Simulation summary

Task: estimate the r2SCAN result for a neutral interstitial O atom in Sc5Al3N8 (P-4, No. 81) (32-atom cell).
Answer: largest shift of a host atom 0.778 Å

Task: estimate the PBEsol result for a (10-10) slab of Nb2PdAl3 (P63/mmc, No. 194) (4.5 Å film).
Answer: work function 4.25 eV

Task: estimate the PBEsol result for neutral antisite Cu on the Ag sublattice in Ag2CuAl9 (P-3, No. 147) (36-atom cell).
Answer: density of states within about 0.4 eV of the Fermi level 0.367 states/eV per atom

Q: What does vdW-DF2 give for Ti substituting for Cu in chalcopyrite CuAlSe2 (I-42d) (1 in 10) (remark: doubtful: the moment doesn't fit the electron count, so bands are partly filled on this k-mesh)?
A: The net spin moment of the cell is 2.75 μB and the largest spin moment on one atom is 1.660 μB.

Task: estimate the r2SCAN result for Ga on the Si site in strontium orthosilicate (Sr2SiO4) (Fddd, No. 70) (1 in 6).
Answer: substitution energy 6.23 eV

Q: What does MACE-MPA-0 (machine-learned potential) give for a (110) slab of MgTaPt2 (P4/mmm, No. 123) (12.1 Å film)?
A: The surface energy is 1.69 J/m².

Q: What does HSE06 give for a neutral native Cs interstitial in Cs5HF4 (I4/m, No. 87) (30-atom cell, from the pure elements) (remark: doubtful: it includes the strain energy of another functional's geometry)?
A: The defect formation energy is 3.95 eV.

Task: estimate the HISS result for a neutral interstitial O atom in Pt5Cu (P4/mmm, No. 123) (24-atom cell).
Answer: density of states within about 0.4 eV of the Fermi level 0.840 states/eV per atom